Compound & Symmetry & System & Theory & Remark & Decrease in the lattice contribution to the thermal conductivity at 300 K [%] & Increase in thermal resistivity at 300 K [m K/kW] \\
\hline
3C-SiC & F-43m & Mo incorporated on the C sublattice (Mo_C), off-centre Mo configuration, q = +2, n_def = 1 × 10^20 cm^-3, phonon–electron scattering omitted & r2SCAN + T-matrix and Boltzmann transport & this method missed its lab check on dopants that give free carriers; the defect's scattering is probably a little low; may not be converged in the phonon mesh & 68 & 4.2 \\